transition-state theory on rev-vdW-DF2//r2SCAN+rVV10 run on bare TiN(100), reaction MoO2Cl2 → MoO2Cl* + Cl* at a full inhibitor layer of pyridine (bound by pyridine → C5H4N* + ½ H2; 4.5 per nm²), 1.78 nm² cell, gas at 10 Pa (remark: not checked against measurements; from a constrained structure, not a true saddle; the top may be a constrained point on the way into the layer; with estimated vibrations) finished: log k_b (base 10, backward reaction, s⁻¹) at 400 °C = 4.3
rev-vdW-DF2//r2SCAN+rVV10 run on adsorbate-free amorphous HfO2, reaction Mo(CO)6 → MoC6O6* (in which its C bonds to the surface's O), 1.19 nm² cell (remark: r2SCAN+rVV10 missed its lab check on barriers; one patch of a glass that a learned potential made) finished: activation barrier relative to the adsorbed state = 0.45 eV, ΔE‡ relative to the separated reactants = -0.40 eV
rev-vdW-DF2//r2SCAN+rVV10 run on amorphous SiO2 with 4.1 OH per nm², carrying the product of O-H* + Ru(acac)2(CO)2 → O-Ru(acac)(CO)2* + Hacac, H2 adsorbed, 1.45 nm² cell (remark: not checked against measurements; one patch of a glass that a learned potential made; the precursor's own reaction is doubtful; the slab has a lower form) finished: ΔE_ads for the molecularly adsorbed state (negative = stable) = -0.68 eV
r2SCAN+rVV10 run on bare (111) face of copper, reaction Ru(acac)2(CO)2 → Ru(acac)(CO)2* + acac* (Ru(acac)2(CO)2 = bis(acetylacetonato)dicarbonylruthenium), 1.48 nm² cell (remark: this method missed its lab check on barriers; a higher saddle may lie on the way) finished: ΔE‡ relative to the separated reactants = -1.72 eV
optB88-vdW//r2SCAN+rVV10 run on bare (110) face of tungsten, reaction MoO2Cl2 → MoO2Cl* + Cl* at a full inhibitor layer of butanethiol (bound by BuSH → C4H9S* + ½ H2; 6.1 per nm²), 1.48 nm² cell (remark: not checked against measurements; the inhibitors move aside, over an unknown barrier; the top may be a constrained point on the way into the layer) finished: ΔE‡ relative to the separated reactants = 1.93 eV
optB88-vdW//r2SCAN+rVV10 run on bare (0001) face of ruthenium, reaction TaCl5 → TaCl4* + Cl* at a full inhibitor layer of butanethiol (bound by BuSH → C4H9S* + ½ H2; 5.7 per nm²), 1.57 nm² cell (remark: not checked against measurements; the inhibitors move aside, over an unknown barrier) finished: reaction energy from the separated reactants to the adsorbed products = 1.16 eV